Within r2SCAN, Pd$_{8}$Cu$_{2}$Ge (#12) (remark: metallic, and in good metals electrons carry most of the heat) is found to have a Pugh's ductility index (B/G) of 4.20, a longitudinal wave speed c$_{L}$ of 4.52 km/s, a transverse sound velocity of 1.92 km/s, an average acoustic velocity of 2.17 km/s, a Debye characteristic temperature of 266 K and a κ$_{L}$,min of 0.79 W/m-K.

Within r2SCAN, SrY$_{2}$Mg$_{3}$ (#123) (remark: metallic, and in good metals electrons carry most of the heat) is found to have a Pugh's ductility index (B/G) of 1.64, a longitudinal wave speed c$_{L}$ of 4.48 km/s, a transverse sound velocity of 2.60 km/s, an average acoustic velocity of 2.88 km/s, a Debye characteristic temperature of 275 K and a κ$_{L}$,min of 0.55 W/m-K.

CaSc2S4 (Fd-3m) was studied in r2SCAN, where its Pugh's ductility index (B/G) equals 4.83, its longitudinal wave speed c$_{L}$ equals 5.84 km/s, its transverse sound velocity equals 2.35 km/s, its average acoustic velocity equals 2.67 km/s, its Debye characteristic temperature equals 276 K and its κ$_{L}$,min equals 0.71 W/m-K.

Within r2SCAN, Al$_{5}$C$_{3}$N (#194) is found to have a Pugh's ductility index (B/G) of 1.45, a longitudinal wave speed c$_{L}$ of 10.6 km/s, a transverse sound velocity of 6.35 km/s, an average acoustic velocity of 7.03 km/s, a Debye characteristic temperature of 939 K and a κ$_{L}$,min of 2.6 W/m-K.

YPt4CuGa2 (R-3m) was studied in r2SCAN (remark: metallic, and in good metals electrons carry most of the heat), where its Pugh's ductility index (B/G) equals 3.39, its longitudinal wave speed c$_{L}$ equals 3.92 km/s, its transverse sound velocity equals 1.80 km/s, its average acoustic velocity equals 2.03 km/s, its Debye characteristic temperature equals 237 K and its κ$_{L}$,min equals 0.64 W/m-K.

Within r2SCAN, Hf2Pt3Au (P4mm) (remark: metallic, and in good metals electrons carry most of the heat) is found to have a Pugh's ductility index (B/G) of 2.67, a longitudinal wave speed c$_{L}$ of 4.07 km/s, a transverse sound velocity of 2.04 km/s, an average acoustic velocity of 2.29 km/s, a Debye characteristic temperature of 262 K and a κ$_{L}$,min of 0.67 W/m-K.

Within r²SCAN+rVV10, C$_{16}$H$_{10}$FNOS (#2) is found to have a Pugh's ductility index (B/G) of 2.63, a longitudinal wave speed c$_{L}$ of 3.48 km/s, a transverse sound velocity of 1.75 km/s, an average acoustic velocity of 1.96 km/s, a Debye characteristic temperature of 264 K and a κ$_{L}$,min of 0.79 W/m-K.

Hf$_{6}$FeGa$_{2}$ (#189) was studied in r2SCAN (remark: metallic, and in good metals electrons carry most of the heat), where its Pugh's ductility index (B/G) equals 2.06, its longitudinal wave speed c$_{L}$ equals 4.01 km/s, its transverse sound velocity equals 2.18 km/s, its average acoustic velocity equals 2.43 km/s, its Debye characteristic temperature equals 270 K and its κ$_{L}$,min equals 0.65 W/m-K.

NiRh4Si2 (R-3m) was studied in r2SCAN (remark: metallic, and in good metals electrons carry most of the heat), where its Pugh's ductility index (B/G) equals 2.37, its longitudinal wave speed c$_{L}$ equals 6.19 km/s, its transverse sound velocity equals 3.21 km/s, its average acoustic velocity equals 3.60 km/s, its Debye characteristic temperature equals 452 K and its κ$_{L}$,min equals 1.2 W/m-K.

NiS$_{2}$F$_{2}$ (#2) was studied in r²SCAN+rVV10 (remark: metallic, and in good metals electrons carry most of the heat), where its Pugh's ductility index (B/G) equals 1.93, its longitudinal wave speed c$_{L}$ equals 4.49 km/s, its transverse sound velocity equals 2.49 km/s, its average acoustic velocity equals 2.77 km/s, its Debye characteristic temperature equals 337 K and its κ$_{L}$,min equals 0.88 W/m-K.

Within r2SCAN, Rh$_{4}$Zn$_{2}$InSn (#123) (remark: metallic, and in good metals electrons carry most of the heat) is found to have a Pugh's ductility index (B/G) of 2.31, a longitudinal wave speed c$_{L}$ of 5.22 km/s, a transverse sound velocity of 2.73 km/s, an average acoustic velocity of 3.06 km/s, a Debye characteristic temperature of 370 K and a κ$_{L}$,min of 0.98 W/m-K.

Within r²SCAN+rVV10, NaBiSeS (#160) is found to have a Pugh's ductility index (B/G) of 1.61, a longitudinal wave speed c$_{L}$ of 3.74 km/s, a transverse sound velocity of 2.18 km/s, an average acoustic velocity of 2.42 km/s, a Debye characteristic temperature of 246 K and a κ$_{L}$,min of 0.53 W/m-K.

NiCu$_{2}$ (#12) was studied in r2SCAN (remark: metallic, and in good metals electrons carry most of the heat), where its Pugh's ductility index (B/G) equals 2.77, its longitudinal wave speed c$_{L}$ equals 5.38 km/s, its transverse sound velocity equals 2.66 km/s, its average acoustic velocity equals 2.98 km/s, its Debye characteristic temperature equals 398 K and its κ$_{L}$,min equals 1.2 W/m-K.

Ca$_{3}$CuIn$_{3}$Si$_{2}$ (#189) was studied in r2SCAN (remark: metallic, and in good metals electrons carry most of the heat), where its Pugh's ductility index (B/G) equals 1.38, its longitudinal wave speed c$_{L}$ equals 4.90 km/s, its transverse sound velocity equals 2.98 km/s, its average acoustic velocity equals 3.29 km/s, its Debye characteristic temperature equals 347 K and its κ$_{L}$,min equals 0.76 W/m-K.

Sm$_{6}$Co$_{2}$Ga (#71) was studied in r2SCAN (remark: metallic, and in good metals electrons carry most of the heat), where its Pugh's ductility index (B/G) equals 2.20, its longitudinal wave speed c$_{L}$ equals 3.19 km/s, its transverse sound velocity equals 1.70 km/s, its average acoustic velocity equals 1.89 km/s, its Debye characteristic temperature equals 191 K and its κ$_{L}$,min equals 0.42 W/m-K.

Within r²SCAN+rVV10, CsAuTe (Pmma) is found to have a Pugh's ductility index (B/G) of 2.29, a longitudinal wave speed c$_{L}$ of 2.02 km/s, a transverse sound velocity of 1.06 km/s, an average acoustic velocity of 1.19 km/s, a Debye characteristic temperature of 104 K and a κ$_{L}$,min of 0.20 W/m-K.